Calculated properties

r2SCAN meta-GGA predicts that monoclinic Pd₈AlP₂ (space group C2/m) has a real dielectric function ε1(633 nm) of -4.3 and an ε2 at 633 nm of 18.
r2SCAN meta-GGA predicts that Cu6AuSn (space group P-6m2) has a real dielectric function ε1(633 nm) of -16 and an ε2 at 633 nm of 9.2.
r2SCAN meta-GGA predicts that monoclinic Sc₄As₂TeSe (space group P2/m) has a real dielectric function ε1(633 nm) of 6.4 and an ε2 at 633 nm of 6.7.
r2SCAN meta-GGA predicts that Pd8P2S (space group C2/m) has a real dielectric function ε1(633 nm) of -1.5 and an ε2 at 633 nm of 15.
r2SCAN meta-GGA gives cubic BaPdZn (space group P2₁3) a real dielectric function ε1(633 nm) of -4.4 and an ε2 at 633 nm of 14.
r2SCAN meta-GGA predicts that hexagonal SrLaZn₄ (space group P6/mmm) has a real dielectric function ε1(633 nm) of -5.3 and an ε2 at 633 nm of 16.
r2SCAN+rVV10 gives monoclinic Y₆InAs₂Se₃ (space group C2/m) a real dielectric function ε1(633 nm) of 2.4 and an ε2 at 633 nm of 7.1.
r2SCAN+rVV10 gives trigonal CrS₂ (space group P3̄m1) a real dielectric function ε1(633 nm) of 5.2 and an ε2 at 633 nm of 6.7.